We ran r2SCAN, against HSE06's band edges on a substitutional Ni impurity at the Ga site (NiGa) in wurtzite GaN in P63mc and found that its defect's acceptor level, above the valence-band top is 2.11 eV and its defect's deepest level, from the nearer band edge is 1.08 eV.
We ran r2SCAN, against HSE06's band edges on a substitutional Cu impurity at the Zn site (CuZn) in CdZn3Se4 in P-43m and found that its defect's acceptor level, above the valence-band top is 0.81 eV and its defect's deepest level, from the nearer band edge is 0.81 eV.